Compound	System	Method	Remark	Result
amorphous SiO₂ surface with a coverage of 4.1 OH/nm²	etch step (*O)SiF3 + COF2(g) → *OCOF + SiF4(g) (COF2 breaking the last Si-O back bond; once the site has reacted with 2 HF), at the Si that starts bonded to F at 1.56, F at 1.57, F at 1.57 and O at 1.60 Å, whose 1.60 Å bond breaks, 1.45 nm² cell	HSE06-D3(BJ)//r2SCAN+rVV10	not checked against measurements; one patch of a glass that a learned potential made; one site of one small amorphous model; the surface is metastable, as it has a lower form	binding energy of the reactant to the surface (negative if bound) -0.40 eV; ΣE(isolated products) − ΣE(isolated reactants) -0.14 eV; reaction energy from separated reactants to separated products at the most favorable site found -0.43 eV; energy of the adsorbed products relative to the separated reactants -0.42 eV
hydrogen-terminated silicon (111) with one Si-H bond per top-layer atom	etch step (*Si)GeH3 + H2O(g) → *SiH + GeH3(OH)(g) (H2O breaking the last Ge-Si back bond), 1.15 nm² cell	HSE06-D3(BJ)//r2SCAN+rVV10 with a ωB97M-V cluster correction	not checked against measurements	binding energy of the reactant to the surface (negative if bound) -0.11 eV; ΣE(isolated products) − ΣE(isolated reactants) 0.41 eV; energy of the adsorbed products relative to the separated reactants 0.17 eV; desorption energy of the gas-phase product 0.24 eV
chlorine-passivated silicon (001) surface with 2×1 periodicity	reaction SiH4(g) + Cl* → SiH3* + HCl(g) (exchange with a surface group; the two bonds swap partners) at a surface Ge atom next to Ge, 2.36 nm² cell	ωB97M-V//r2SCAN+rVV10	not checked against measurements	binding energy before reaction (negative if bound) -0.16 eV
NH₂/H-terminated GaN(101̄0), with one NH₂ per surface Ga and one H per surface N	reaction NH2* + aniline → NHPh* + NH3 (surface group's replacement), 0.99 nm² cell	HSE06-D3(BJ)//r2SCAN+rVV10	not checked against measurements	binding energy before reaction (negative if bound) -0.79 eV; energy change on going from the separated reactants to the separated products -0.28 eV; reaction energy at the most stable site found, from separated reactants to separated products -0.38 eV; reaction energy ΔE, separated reactants → adsorbed products (before desorption) -0.77 eV; desorption energy of the gaseous product 0.48 eV
clean Ge(001)-(2×1) surface	reaction SiH2Cl2(g) → SiHCl2* + H* (dissociative adsorption) at neighbouring atoms of two dimers in one row (bare Ge and bare Ge), 2.56 nm² cell	HSE06-D3(BJ)//r2SCAN+rVV10	not checked against measurements	binding energy before reaction (negative if bound) -0.71 eV; overall reaction energy, from the separated reactants to the product -1.57 eV
otherwise H-passivated 4H-SiC(0001)	reaction SiH2Cl2(g) → SiH2Cl* + Cl* (dissociative adsorption) at two neighbouring top atoms (bare Si and bare Si), 0.98 nm² cell	RPBE//r2SCAN+rVV10	not checked against measurements; its electronic state is in doubt	binding energy before reaction (negative if bound) 0.17 eV; overall reaction energy, from the separated reactants to the product -1.99 eV
a-HfO₂ surface, F surface density 6.7 nm⁻²	ligand transfer F* + Ga(NMe2)3 → NMe2* + GaF(NMe2)2, which hands NMe2 to a top Hf atom (originally bonded to 5 F and 1 O), 1.19 nm² cell	rev-vdW-DF2//r2SCAN+rVV10	not checked against measurements; one patch of a glass that a learned potential made; the surface is metastable, as it has a lower form	initial-state adsorption energy E_ads (negative values indicate binding) -2.01 eV; reaction energy before product desorption, relative to the separated reactants -0.74 eV; reaction energy ΔE = E(separated products) − E(separated reactants), lowest-energy surface structure found 0.06 eV
(011̄2) surface of α-AlF₃ at its hexacoordinate site	ligand transfer F* + Zn(CH3)2 → CH3* + ZnF(CH3), which hands CH3 to a top Al atom (originally bonded to 6 F), 1.92 nm² cell	r2SCAN+rVV10	not checked against measurements	initial-state adsorption energy E_ads (negative values indicate binding) -1.17 eV; energy change of reaction, separated reactants to products after desorption 0.99 eV; reaction energy before product desorption, relative to the separated reactants 0.34 eV; product desorption energy 0.65 eV